DFT results

a dielectric-dependent hybrid + SOC gives the PbZrO₃/SrSnO₃ heterojunction, coherently strained to (001)-oriented SrSnO₃ (remark: this method failed a lab check: barrier for electrons) an electron barrier from the first layer into the second of -0.545 eV.
r²SCAN+rVV10 with HSE06 band edges predicts that a film of rhombohedral TlBiS₂(0001) on rhombohedral Al₂O₃(0001) has a valence offset (film less substrate) of 3.23 eV.
r²SCAN+rVV10 gives an antifluorite Ir₂P(100)/cubic YN(100) junction a shortest distance across of 2.27 Å and an interface dipole of 2.21 eV.
r²SCAN+rVV10 with HSE06 band edges predicts that tetragonal ZrO₂(100) covered by hexagonal NiAs(101̄0) (remark: this method failed a lab check: a barrier's change between two metals on one substrate) has an electron barrier of 1.50 eV and a hole barrier of 4.20 eV.
DFT-r2SCAN gives Co_Ni substitutional defect at the interface between NiSi₂(001) and Si(001) (1.69×10¹⁴/cm²) (remark: an idealized interface; this method failed its lab check) a segregation energy (from the interior of NiSi2) of 0.17 eV and a shift of the electron barrier (doped less clean) of 0.02 eV.
r²SCAN+rVV10 gives an orthorhombic BaPd(010)/tetragonal MgF₂(100) junction (remark: this method failed a lab check: work of separation) a work of separation of 0.53 J/m².
r²SCAN+rVV10 predicts that a tetragonal MnIr(101)/rhombohedral MgCN₂(011̄2) junction has a shortest distance across of 2.24 Å and an interface dipole of 1.35 eV.
r²SCAN with hybrid band edges predicts that the P₀.₇Al₀.₃O₂.₂/GaN heterojunction (remark: a learned potential made the glass; this method failed a lab check: barrier for electrons) has an electron barrier of 4.581 eV.
r²SCAN+rVV10 gives the LaPO₄(010)–Pt(111) interface (remark: this method failed a lab check: a work of adhesion's change between two substrates) a work of separation of 0.69 J/m², a work of adhesion (at most twice the metal's surface energy) of 0.69 J/m² and a contact angle of 132 degrees.
r²SCAN+rVV10 predicts that a cubic LaS(100)/cubic NdB₆(111) junction has a work of separation of 1.17 J/m², a shortest distance across of 2.68 Å and a contact potential of -2.17 eV.
r²SCAN+rVV10 with HSE06 band edges gives cubic ScPtSb(110) covered by C49 ZrSi₂(001) (remark: this method failed a lab check: a barrier's change between two metals on one substrate) an electron barrier of 0.72 eV and a hole barrier of 0.06 eV.
r²SCAN with HSE06's opening gives amorphous SiO2/largely crystalline HfO2 with an oxide layer of 75% Al and 25% Eu (remark: a learned potential made the glass; 4f levels left out) a computed slab gap of 4.876 eV.
r²SCAN with HSE06 band edges predicts that the ZnO(101̄0)–YB₂ interface (remark: this method failed its lab check) has an electron barrier of -0.38 eV and a hole barrier of 2.88 eV.
DFT-r2SCAN gives CoOs on amorphous Al2O3 (remark: a learned potential made the glass) a work function of the parted electrode of 4.796 eV and a unrelaxed work of separation of 1.773 J/m².
DFT-r2SCAN gives Si→S substitution at the NiSi(001)/Si(001) junction interface (0.56×10¹⁴/cm²) (remark: a nearly equal site gives another shift; an idealized interface; this method failed its lab check) a shift of the electron barrier (doped less clean) of -0.12 eV.
DFT-r2SCAN gives the α-Ga₂O₃(0001)–IrGa interface an interface energy of 1.04 J/m².